Computed values

crystal; case; method; remark; E_seg at the most stable segregation site, relative to a substitutional site in bulk IrAl (negative if bound) [eV]
Cu substituting for Ir at the Σ3 (111)[1-10] symmetric tilt grain boundary in CsCl-type IrAl; one solute atom per 0.62 nm²; RPBE; not checked against measurements; -0.48